At the r2SCAN+D3(BJ) level, TiOCl (space group Pmmn) (+1.5% biaxial strain in the (001) plane) shows a DOS within ~0.2 eV of E_F of 0.540 states/eV per atom, a total energy per atom referenced to zero strain of 5.096 meV atom⁻¹ and an average in-plane stress (tensile positive) of 3.291 GPa. At the MS2 level, D022 Al3Nb (+2.25% biaxial strain parallel to (001), zero out-of-plane strain) shows a DOS within ~0.2 eV of E_F of 0.126 states/eV per atom, a total energy per atom referenced to zero strain of 16.86 meV atom⁻¹ and an average in-plane stress (tensile positive) of 7.205 GPa.